Computed values

## a 5-atom Nb cluster on Al(111), lowest flat-lying form
r2SCAN+rVV10 results
shortest Nb-Nb distance within the cluster: 2.41 Å
shortest distance to a surface Al atom: 2.61 Å
net Hirshfeld spin moment on the cluster: 1.4 μB
adhesion energy against the free cluster frozen in this shape (positive if bound): 12.31 eV